r2SCAN + SOC predicts that WFe5Al4 [P4/mmm, #123] has a MAE/V of 2.32 MJ/m³ and a MAE of 0.37 meV per magnetic atom.

r2SCAN+rVV10 gives MgSb [Pbca, #61] a me* of 0.37 m₀.

DFT-r2SCAN gives Rh2Al8Si [C2/m, #12] an elastic stiffness C44 of 66.8 GPa, an elastic stiffness C55 of 76.2 GPa, an elastic stiffness C66 of 65.1 GPa, an elastic stiffness C15 of -3.8 GPa, an elastic stiffness C25 of -8.6 GPa and an elastic stiffness C35 of 4.5 GPa.

r2SCAN+U shifted to the HSE06 gap gives ZnCoF5 [P-1, #2] a photon energy hν at the 1 per micron onset of direct absorption of 4.17 eV, a calculated onset–gap separation (E_onset − E_gap) of 0.48 eV, a photon energy hν at the 10 per micron onset of direct absorption of 4.83 eV, an absorption coefficient at 589 nm from direct transitions of 0.00 per μm and a maximum theoretical PV efficiency for a 0.5-micrometer-thick absorber (direct absorption only) of 0.0 %.

r2SCAN+rVV10 predicts that NaCaBeCl5 [C2/c, #15] has an average volume of sodium atoms by Bader partitioning of 10.9 Å³, an average volume of calcium atoms by Bader partitioning of 13.0 Å³, an average volume of beryllium atoms by Bader partitioning of 1.8 Å³ and an average volume of chlorine atoms by Bader partitioning of 34.2 Å³.

r2SCAN+rVV10 shifted to the HSE06 gap gives NaCaAlCl6 [P312] a photon energy hν at the 1 per micron onset of direct absorption of 6.20 eV, a calculated onset–gap separation (E_onset − E_gap) of 0.27 eV, a photon energy hν at the 10 per micron onset of direct absorption of 7.04 eV, an absorption coefficient at 589 nm from direct transitions of 0.00 per μm and a maximum theoretical PV efficiency for a 0.5-micrometer-thick absorber (direct absorption only) of 0.0 %.

DFT-r2SCAN gives Ba2Pd3Zn [Pmm2, #25] a bulk elastic modulus of 53 GPa.

r2SCAN+rVV10 gives K2BaThS4 [P2/m, #10] a Th quadrupolar coupling constant CQ (absolute value) of 1730 MHz and a highest nuclear quadrupole resonance frequency of thorium of 469 MHz.

DFT-r2SCAN gives ZrCoIn5 [P4/mmm, #123] a color coordinate L* of 79, a redness (a*) of -3, a CIE b* of -2 and a C*ab of 4.

r2SCAN+rVV10 predicts that C8H8EuNO9 [P-1, #2] has an elastic stiffness C11 of 33.6 GPa, an elastic stiffness C12 of 17.1 GPa, an elastic stiffness C13 of 18.4 GPa, an elastic stiffness C22 of 46.8 GPa, an elastic stiffness C23 of 19.9 GPa and an elastic stiffness C33 of 117 GPa.

DFT-r2SCAN predicts that Zn12InAl6 [R-3m, #166] has a color coordinate L* of 94, a redness (a*) of 0.00, a CIE b* of 0.00 and a C*ab of 0.00.

DFT-r2SCAN predicts that BaAu4Sn [Cmcm, #63] has a free-carrier plasma frequency of 4.28 eV, an rms band velocity at the Fermi level of 9.08 ×10⁵ m/s, a ρ·λ of 25.7 ×10⁻¹⁶ Ω m², a smallest principal plasma frequency of 3.53 eV, a Drude plasma energy (maximum over directions) of 4.87 eV and a ρλ along the most favorable axis of 19.9 ×10⁻¹⁶ Ω m².

r2SCAN + SOC predicts that Zr5MnRu4 [P4/mmm, #123] has a magnetic polarization J (spin only) of 0.15 T.

DFT-r2SCAN gives Sr2Pt4Al3Si [P-4m2] an interband part of Im ε(ω) at a photon energy of 3 eV of 6.6 and an interband part of Im ε(ω) at a photon energy of 5 eV of 4.6.

r2SCAN+rVV10 predicts that C24H18N6 [P-1, #2] has a hole effective mass at 3° from the a axis of 0.85 m₀, a hole effective mass along a direction 10° from [01−1] of 5.0 m₀ and a hole effective mass along a direction 5° from [1−1−1] of 26 m₀.

DFT-r2SCAN predicts that Mg2Pd5SnSi2 [P4/mbm] has a ρλ along the worst axis of 22.9 ×10⁻¹⁶ Ω m².